crystal; symmetry; theory; Debye mean of the sound speeds [km/s]; highest sound speed in any direction [km/s]; lowest sound speed in any direction [km/s]; acoustic impedance of a polycrystal [MRayl]; least lattice thermal conductivity at 300 K by Cahill's model [W/(m K)]
BaCu2O4Sr; P4/mmm, tetragonal; r²SCAN+U; 3.68; 6.73; 2.96; 35.7; 1.03